DFT results

1. C4H14Cl2N2 (P21/c): r2SCAN+rVV10 EFG Vzz (N) 1.66 ×10²¹ V/m², ηQ(N) 0.22, absolute value of eQV_zz/h at the nitrogen nucleus 0.819 MHz, highest NQR transition frequency for N 0.659 MHz, EFG Vzz (Cl) -1.70 ×10²¹ V/m², ηQ(Cl) 0.71
2. CaAu2In5 (Immm): r2SCAN meta-GGA EFG Vzz (Ca) 3.22 ×10²¹ V/m², ηQ(Ca) 0.02, absolute value of eQV_zz/h at the calcium nucleus 3.18 MHz, highest NQR transition frequency for Ca 0.681 MHz
3. La3Co2Ge4 (C2/m): r2SCAN meta-GGA nearest-neighbour bond length d(Co–Ge) 2.34 angstrom, nearest-neighbour bond length d(La–Co) 3.07 angstrom, nearest-neighbour bond length d(La–Ge) 3.17 angstrom
4. TiTa2Te4Se2 (P3m1): r2SCAN+rVV10 ΔHf -0.64 eV per atom
5. TaNbInC (P-3m1): r2SCAN meta-GGA number of electrons in occupied 5d states per Ta atom 3.9, centre of gravity of the occupied Ta 5d states with respect to the Fermi energy -3.50 eV, number of electrons in occupied 4d states per Nb atom 4.1, centre of gravity of the occupied Nb 4d states with respect to the Fermi energy -3.18 eV, number of electrons in occupied 5s states per In atom 1.1, centre of gravity of the occupied In 5s states with respect to the Fermi energy -6.24 eV
6. RaCeAs2 (R-3m): r2SCAN+rVV10 shifted to the HSE06 gap refractive index extrapolated to infinite wavelength 3.57, clamped-ion dielectric permittivity ε(∞) 12.8, refractive index at 589 nm 3.10, optical birefringence (λ → ∞) 0.318, birefringence at 589 nm 0.209, direct absorption onset at α = 1 μm⁻¹ 1.20 eV
7. BaLaCoNbO6 (P1): r2SCAN+U incompressibility 148 GPa
8. Au4Si (Im-3m): r2SCAN meta-GGA plasma frequency ωp 1.31 eV, root-mean-square Fermi velocity 4.18 ×10⁵ m/s, product of resistivity and mean free path 184 ×10⁻¹⁶ Ω m²